First-principles data

DFT-r2SCAN run on hafnium vanadium arsenide HfVAs (space group I4/mmm) finished: enthalpy of formation = -0.87 eV/atom